Calculated properties

amorphous WO3 with 4.1 OH per nm² (a model of tungsten's native oxide), carrying the product of O-H* + Ru(EtCp)(dmpd) → O-Ru(EtCp)* + Hdmpd, H2 adsorbed, 1.46 nm² cell by r2SCAN+rVV10 (remark: one patch of a glass that a learned potential made; the precursor's own reaction is doubtful) -> minimum H(molecule)–Ru(surface) distance 1.74 Å, greatest lengthening of any hydrogen–hydrogen bond in the molecule upon adsorption 16 %, adsorbate net charge from Bader analysis -0.02 e